Computed values

At the r²SCAN + SOC level, mobile electrons in Cd5ZnO6 (C2/m) (remark: The undoped crystal's own electrons and holes change the coefficient by 10 μV/K or more up to 10¹⁸ per cm³ at 300 K, up to 10¹⁹ at 600 K and up to 10¹⁹ at 900 K, and the second set's often at heavier doping and lower temperature too. Those values hang on the gap, and on giving electrons and holes the same relaxation time. r2SCAN usually makes a gap too narrow. HSE06 gives these bands a gap of 1.02 eV) shows a thermopower S with 1e+18 carriers/cm³ at 600 K of -87 μV/K, a thermopower S with 1e+19 carriers/cm³ at 600 K of -113 μV/K and a thermopower S with 1e+20 carriers/cm³ at 600 K of -49 μV/K.

According to r²SCAN + SOC, mobile electrons in Ga2AlAsTe3 (Cm) (remark: The undoped crystal's own electrons and holes change the coefficient by 10 μV/K or more up to 10¹⁸ per cm³ at 600 K and up to 10¹⁹ at 900 K, and the second set's often at heavier doping and lower temperature too. Those values hang on the gap, and on giving electrons and holes the same relaxation time. r2SCAN usually makes a gap too narrow. HSE06 gives these bands a gap of 0.75 eV) has a thermopower S with 1e+18 carriers/cm³ at 600 K of -344 μV/K, a thermopower S with 1e+19 carriers/cm³ at 600 K of -352 μV/K, a thermopower S with 1e+20 carriers/cm³ at 600 K of -181 μV/K and a thermopower S with 1e+21 carriers/cm³ at 600 K of -64 μV/K.

At the HSE06 + SOC level, p-type carriers in K2SiO2(NH2)2 (P21/c) (remark: The holes are so heavy that they may hop rather than move in bands, which the calculation assumes) shows a thermopower S with 1e+18 carriers/cm³ at 600 K of 835 μV/K, a thermopower S with 1e+19 carriers/cm³ at 600 K of 636 μV/K, a thermopower S with 1e+20 carriers/cm³ at 600 K of 438 μV/K and a thermopower S with 1e+21 carriers/cm³ at 600 K of 238 μV/K.

According to r²SCAN + SOC, electrons in TlAs2O6 (P-31m) has a thermopower S with 1e+18 carriers/cm³ at 600 K of -425 μV/K, a thermopower S with 1e+19 carriers/cm³ at 600 K of -233 μV/K and a thermopower S with 1e+20 carriers/cm³ at 600 K of -83 μV/K.

At the HSE06 + SOC level, electrons in Sr2Zn2O2TeS (P3m1) shows a thermopower S with 1e+18 carriers/cm³ at 600 K of -440 μV/K, a thermopower S with 1e+19 carriers/cm³ at 600 K of -249 μV/K and a thermopower S with 1e+20 carriers/cm³ at 600 K of -91 μV/K.

At the r²SCAN + SOC level, mobile electrons in Bi3O4F (P2/c) shows a thermopower S with 1e+18 carriers/cm³ at 600 K of -548 μV/K, a thermopower S with 1e+19 carriers/cm³ at 600 K of -353 μV/K, a thermopower S with 1e+20 carriers/cm³ at 600 K of -182 μV/K and a thermopower S with 1e+21 carriers/cm³ at 600 K of -89 μV/K.

At the r²SCAN + SOC level, mobile electrons in L-Mg2NF shows a thermopower S with 1e+18 carriers/cm³ at 600 K of -434 μV/K, a thermopower S with 1e+19 carriers/cm³ at 600 K of -241 μV/K and a thermopower S with 1e+20 carriers/cm³ at 600 K of -86 μV/K.

According to HSE06 + SOC, mobile electrons in Na7Al3O8 (P-1) has a thermopower S with 1e+18 carriers/cm³ at 600 K of -477 μV/K, a thermopower S with 1e+19 carriers/cm³ at 600 K of -282 μV/K and a thermopower S with 1e+20 carriers/cm³ at 600 K of -113 μV/K.

According to r²SCAN + SOC, electrons in NbNiAs (Pnma) (remark: The undoped crystal's own electrons and holes change the coefficient by 10 μV/K or more up to 10²¹ per cm³ at 300 K, up to 10²¹ at 600 K and up to 10²¹ at 900 K, and the second set's often at heavier doping and lower temperature too. Those values, of which some even have their sign reversed, hang on the overlap, and on giving electrons and holes the same relaxation time. r2SCAN can close a real gap. HSE06 gives these bands no gap) has a thermopower S with 1e+18 carriers/cm³ at 600 K of 4 μV/K, a thermopower S with 1e+19 carriers/cm³ at 600 K of 4 μV/K, a thermopower S with 1e+20 carriers/cm³ at 600 K of -1 μV/K and a thermopower S with 1e+21 carriers/cm³ at 600 K of -42 μV/K.

At the r²SCAN + SOC level, holes in SrZnHf2N4 (Cmcm) (remark: The undoped crystal's own electrons and holes change the coefficient by 10 μV/K or more up to 10¹⁸ per cm³ at 900 K, and the second set's often at heavier doping and lower temperature too. Those values hang on the gap, and on giving electrons and holes the same relaxation time. r2SCAN usually makes a gap too narrow. HSE06 gives these bands a gap of 1.57 eV) shows a thermopower S with 1e+18 carriers/cm³ at 600 K of 683 μV/K, a thermopower S with 1e+19 carriers/cm³ at 600 K of 486 μV/K, a thermopower S with 1e+20 carriers/cm³ at 600 K of 303 μV/K and a thermopower S with 1e+21 carriers/cm³ at 600 K of 146 μV/K.

At the r²SCAN + SOC level, mobile electrons in Ag3Sc3ZrS8 (R-3m) (remark: The undoped crystal's own electrons and holes change the coefficient by 10 μV/K or more up to 10¹⁸ per cm³ at 900 K, and the second set's often at heavier doping and lower temperature too. Those values hang on the gap, and on giving electrons and holes the same relaxation time. r2SCAN usually makes a gap too narrow. HSE06 gives these bands a gap of 2.13 eV) shows a thermopower S with 1e+18 carriers/cm³ at 600 K of -736 μV/K, a thermopower S with 1e+19 carriers/cm³ at 600 K of -538 μV/K, a thermopower S with 1e+20 carriers/cm³ at 600 K of -344 μV/K and a thermopower S with 1e+21 carriers/cm³ at 600 K of -170 μV/K.

At the r²SCAN + SOC level, holes in farringtonite Mg3(PO4)2 (P21/c) (remark: The holes are so heavy that they may hop rather than move in bands, which the calculation assumes) shows a thermopower S with 1e+18 carriers/cm³ at 600 K of 837 μV/K, a thermopower S with 1e+19 carriers/cm³ at 600 K of 638 μV/K, a thermopower S with 1e+20 carriers/cm³ at 600 K of 440 μV/K and a thermopower S with 1e+21 carriers/cm³ at 600 K of 242 μV/K.

According to r²SCAN + SOC, holes in AlB2-type HfB2 (P6/mmm) (remark: The undoped crystal's own electrons and holes change the coefficient by 10 μV/K or more up to 10²¹ per cm³ at 300 K, up to 10²¹ at 600 K and up to 10²¹ at 900 K, and the second set's often at heavier doping and lower temperature too. Those values, of which some even have their sign reversed, hang on the overlap, and on giving electrons and holes the same relaxation time. r2SCAN can close a real gap. HSE06 gives these bands no gap) has a thermopower S with 1e+18 carriers/cm³ at 600 K of -22 μV/K, a thermopower S with 1e+19 carriers/cm³ at 600 K of -22 μV/K, a thermopower S with 1e+20 carriers/cm³ at 600 K of -22 μV/K and a thermopower S with 1e+21 carriers/cm³ at 600 K of -27 μV/K.

According to HSE06 + SOC, mobile electrons in NaAlF4 (Cmcm) has a thermopower S with 1e+18 carriers/cm³ at 600 K of -512 μV/K, a thermopower S with 1e+19 carriers/cm³ at 600 K of -316 μV/K and a thermopower S with 1e+20 carriers/cm³ at 600 K of -137 μV/K.

According to r²SCAN + SOC, mobile electrons in Cu2SiSeS2 (Imm2) (remark: The undoped crystal's own electrons and holes change the coefficient by 10 μV/K or more up to 10¹⁸ per cm³ at 600 K and up to 10¹⁹ at 900 K, and the second set's often at heavier doping and lower temperature too. Those values hang on the gap, and on giving electrons and holes the same relaxation time. r2SCAN usually makes a gap too narrow. HSE06 gives these bands a gap of 1.26 eV) has a thermopower S with 1e+18 carriers/cm³ at 600 K of -393 μV/K, a thermopower S with 1e+19 carriers/cm³ at 600 K of -385 μV/K, a thermopower S with 1e+20 carriers/cm³ at 600 K of -203 μV/K and a thermopower S with 1e+21 carriers/cm³ at 600 K of -61 μV/K.

According to HSE06 + SOC, p-type carriers in BaYCuTe2S (Cmcm) has a thermopower S with 1e+18 carriers/cm³ at 600 K of 549 μV/K, a thermopower S with 1e+19 carriers/cm³ at 600 K of 355 μV/K, a thermopower S with 1e+20 carriers/cm³ at 600 K of 188 μV/K and a thermopower S with 1e+21 carriers/cm³ at 600 K of 59 μV/K.